crystal  case  method  remark  result
two-atom system of uncharged He and Ar in free space  lowest-energy state found, ratio of the interatomic potential to the unscreened nuclear repulsion  scalar-relativistic r2SCAN  this method missed its lab check on noble gases' repulsion below 80 eV  screening function at r = 0.6 Å 0.0894; screening function at r = 0.7 Å 0.0678; screening function at r = 0.8 Å 0.0551; screening function at r = 0.9 Å 0.0464; screening function at r = 1 Å 0.0382; screening function at r = 1.1 Å 0.0311
two-atom system of uncharged In and Ir in free space  lowest-energy state found, ratio of the interatomic potential to the unscreened nuclear repulsion  scalar-relativistic r2SCAN  not checked against measurements  screening function at r = 0.9 Å 0.00767; screening function at r = 1 Å 0.00537
an isolated pair of neutral Na and Ti atoms  lowest electronic state found, the interaction energy over the bare nuclei's repulsion  scalar-relativistic r2SCAN  not checked against measurements; r2SCAN's free Ti atom has a configuration that isn't the lowest in CCSD(T)  screening function at r = 1.3 Å 0.00641; screening function at r = 1.4 Å 0.00455; screening function at r = 1.5 Å 0.00325; screening function at r = 1.6 Å 0.00235; screening function at r = 1.8 Å 0.00126; screening function at r = 2 Å 0.000633
an isolated pair of neutral He and Re atoms  lowest electronic state found, the interaction energy over the bare nuclei's repulsion  scalar-relativistic r2SCAN  not checked against measurements  screening function at r = 0.1 Å 0.428; screening function at r = 0.125 Å 0.366; screening function at r = 0.15 Å 0.314; screening function at r = 0.2 Å 0.232; screening function at r = 0.25 Å 0.176; screening function at r = 0.3 Å 0.138